## BaO (P6₃mc, hexagonal)
r2SCAN results
a-axis lattice constant: 4.468 Å
lattice parameter c: 11.27 Å
ρ: 5.228 g/cm3
⟨dNN⟩: 2.563 Å
expt.: BaO (cubic, Fm-3m): density = 5.992 g/cm³ (single crystal, 298 K)